Calculated properties

PtI₂ (space group Pnma) was studied in r2SCAN+rVV10, where its energy of formation equals -0.11 eV per atom. Measurements on PtI2 (phase not stated) find a formation enthalpy of -17 kJ/mol (298.15 K).

Na₃SbO₃ (space group I-43m) was studied in r²SCAN, where its energy of formation equals -1.70 eV per atom.

Within r²SCAN, Ag₂PdCl₄ (space group Cmce) is found to have an energy of formation of -0.65 eV per atom.

SrLaNi₄P₄ (space group P4/mmm) was studied in r²SCAN, where its energy of formation equals -0.96 eV per atom.